First-principles data

According to r²SCAN, with a core hole, K2Pd5Se6 (space group #164) (element: Pd) has an average Pd 3d5/2 binding energy (core-hole method) of 336.17 eV and a largest Pd 3d5/2 core-level shift between any two sites of 2.11 eV.
Experimentally, BaHf0.5Ti0.5O3 (alloy, cubic perovskite, Pm-3m) has a static permittivity of 90 (film, approximate, annealed at 700 C). At the r²SCAN level, ordered BaHf0.5Ti0.5O3 (space group #225) shows a static relative permittivity of 86.6.
At the r²SCAN level, CsRh2In9 (space group #191) shows an E_f of -0.38 eV atom⁻¹.
According to r²SCAN, the (101) surface of weberite-type La3TaO7 (space group #63) has a surface formation energy of 0.88 J/m2.
According to GGA-PBEsol, Y2CuAl3 (space group #156) has a 300 K nanowire resistivity for a square cross section 8 nm on a side of 50.9 μΩ-cm.
According to HSE, KBr2Cl (space group #10) has a calculated smallest direct gap of 2.77 eV.
At the r²SCAN, from the optical spectrum level, Zr3TlC (space group #221) shows a Drude plasma frequency of 3.11 eV.
According to r²SCAN+rVV10, ordered Ta0.5Nb0.5O2Br (space group #11) has a density ρ of 6.03 g/cm3, a formation energy with respect to competing phases of 5 meV per atom and a cohesive energy of the solid of 6.13 eV atom⁻¹.